Task: estimate the learned potential, on a structure that it relaxed and DFT didn't result for the (0 0 1) surface plane of tetragonal Zr₂SiP₃ [P4̄m2, no. 115].
Answer: adsorption energy of atomic hydrogen with the structure optimized and evaluated by a machine-learning potential -0.79 eV, MLIP adsorption energy of OH (MLIP-relaxed structure) -0.37 eV and hydrogen adsorption energy minus OH adsorption energy, relaxed and evaluated with a machine-learning interatomic potential -0.42 eV

Task: estimate the PET-MAD, on a structure that it relaxed and DFT didn't result for the (101̄1) surface plane of hexagonal Pd₆Bi₂As [P6̄2m, no. 189].
Answer: adsorption energy of atomic hydrogen with the structure optimized and evaluated by a machine-learning potential -0.25 eV, adsorption energy of atomic sulfur with the structure optimized and evaluated by a machine-learning potential -0.69 eV and E_ads(H) − E_ads(S) (MLIP relaxation and energies) 0.44 eV

Task: estimate the learned potential, on a structure that it relaxed and DFT didn't result for the (0 1 0) surface plane of orthorhombic TbNiCd [Cmcm, no. 63].
Answer: adsorption energy of atomic hydrogen with the structure optimized and evaluated by a machine-learning potential -0.18 eV, MLIP adsorption energy of CH₃ (MLIP-relaxed structure) 1.10 eV and hydrogen adsorption energy minus CH₃ adsorption energy, relaxed and evaluated with a machine-learning interatomic potential -1.28 eV

Q: What does PET-MAD, on a structure that it relaxed and DFT didn't give for the (101̄0) surface plane of NiAs-type PtPb?
A: The adsorption energy of atomic hydrogen with the structure optimized and evaluated by a machine-learning potential is -0.49 eV, the adsorption energy of atomic sulfur with the structure optimized and evaluated by a machine-learning potential is -0.79 eV and the E_ads(H) − E_ads(S) (MLIP relaxation and energies) is 0.31 eV.

Task: estimate the learned potential, on a structure that it relaxed and DFT didn't result for the (0 0 1) surface plane of orthorhombic Ni₂Pd₂Bi₃Sb [Pmm2, no. 25].
Answer: adsorption energy of atomic hydrogen with the structure optimized and evaluated by a machine-learning potential -0.33 eV, adsorption energy of atomic oxygen with the structure optimized and evaluated by a machine-learning potential 1.04 eV and E_ads(H) − E_ads(O) (MLIP relaxation and energies) -1.37 eV

Q: What does PET-MAD, on a structure that it relaxed and DFT didn't give for the (1 1 0) surface plane of cubic PaAu₂Sn [Fm3̄m, no. 225]?
A: The adsorption energy of atomic hydrogen with the structure optimized and evaluated by a machine-learning potential is -0.12 eV.

Task: estimate the learned potential, on a structure that it relaxed and DFT didn't result for the (0 0 1) surface plane of tetragonal ditungsten boride [I4/mcm, no. 140].
Answer: adsorption energy of atomic hydrogen with the structure optimized and evaluated by a machine-learning potential -0.89 eV, MLIP adsorption energy of CH₃ (MLIP-relaxed structure) -0.23 eV and hydrogen adsorption energy minus CH₃ adsorption energy, relaxed and evaluated with a machine-learning interatomic potential -0.66 eV

Task: estimate the learned potential, on a structure that it relaxed and DFT didn't result for the (1 1 0) surface plane of monoclinic TiP₄ [C2/c, no. 15].
Answer: adsorption energy of atomic hydrogen with the structure optimized and evaluated by a machine-learning potential -0.24 eV, MLIP adsorption energy of OH (MLIP-relaxed structure) -0.06 eV and hydrogen adsorption energy minus OH adsorption energy, relaxed and evaluated with a machine-learning interatomic potential -0.18 eV